Calculated properties

With GFN1-xTB (tight binding), we obtain for ordered Sn0.5Ge0.5 (R-3m, rhombohedral) (at p = 1 GPa) a volume of 28.1 Å³ per atom.